Calculated properties

formula & space group & method & average volume per atom [Å^3/atom] \\
\hline
NaAgSnSe$_{2}$ & Pmn2$_{1}$, No. 31 & HSEsol & 23.4 \\